formula	space group	theory	result
La3Th3Si4	Amm2	r2SCAN meta-GGA	volume 26.8 Å³/atom
TiHf7O16	P1, No. 1	HSE06 hybrid DFT	Young's modulus in HSE06 211 GPa; shear modulus 87 GPa; bulk modulus in HSE06 121 GPa; polycrystalline Poisson's ratio 0.210